Calculated properties

[DFT-HSE06] RaAgSF in P4/nmm, No. 129: theoretical smallest direct gap = 2.280 eV, hole mass (harmonic mean over directions) = 0.799 m_e